According to DFT-r2SCAN, V5Mo4Fe (P4/mmm) has a largest spin moment within a sphere of 2.46 μB.
According to r2SCAN+rVV10 shifted to the HSE06 gap, triclinic SmPSe₄ (#2) (remark: 4f levels left out) has a calculated onset above band gap of 0.46 eV, an onset of direct absorption at 10 per μm of 3.06 eV, a direct absorption at 589 nm of 0.52 per μm and an efficiency of an ideal solar cell 0.5 μm thick by direct absorption of 14.4 %.
According to DFT-r2SCAN, orthorhombic Cu₃ZrSe₄ (#38) has a field gradient Vzz (Zr) of -8.69 ×10²¹ V/m², a field gradient's asymmetry (Zr) of 0.06, a quadrupole coupling size (Zr) of 37.0 MHz and a highest NQR line (Zr) of 11.1 MHz.
According to DFT-r2SCAN, CsCl-type EuS has a magnetic moment of 3.5 μB per atom. When EuS (rock-salt, Fm-3m) is measured, the saturation moment per atom is 3.44 μB.
According to r2SCAN+rVV10, monoclinic Pt₃SnBi₅ (#10) has a plasma frequency of 4.00 eV, a rms Fermi velocity of 7.12 ×10⁵ m/s, a resistivity times mean free path of 23.3 ×10⁻¹⁶ Ω m², a lowest plasma frequency of 3.24 eV, a highest plasma frequency of 4.74 eV and a resistivity times mean free path along best axis of 16.6 ×10⁻¹⁶ Ω m².
According to DFT-r2SCAN, cubic Rh₂AuSn (#225) has a volume of 16 Å³ per atom.
At the r2SCAN+U level, trigonal TlCoSbF₆ (#143) shows a calculated least direct gap of 3.82 eV and a calculated band gap with spin-orbit coupling of 3.74 eV.
According to DFT-r2SCAN, tetragonal Pd₂Pt₅Al (#139) has a states at the Fermi level of 0.87 per eV per atom.
According to DFT-r2SCAN, tetragonal La₂AgZn₃Ge₄ (#115) has an absorption of a small sphere in water (400 to 700 nm) of 12 μm²/μm³ and an absorption of a small sphere in water (700 to 1350 nm) of 4.4 μm²/μm³.
According to r2SCAN+rVV10, antimony-121 Mössbauer spectra of orthorhombic InSb₂Te₄ (#63) has an isomer shift against InSb (Sb) of -5.78 mm/s, a quadrupole coupling (Sb) of -2.06 mm/s, a field gradient Vzz (Sb) of 4.70 ×10²¹ V/m² and a field gradient's asymmetry (Sb) of 0.12.
At the DFT-HSE06 level, trigonal Rb₃Cd₂PdF₉ (#164) shows a calculated least direct gap of 3.74 eV.
At the r2SCAN+rVV10 level, monoclinic Cs₄AuI₂Br (#10) shows a formation energy of -1.4 eV per atom.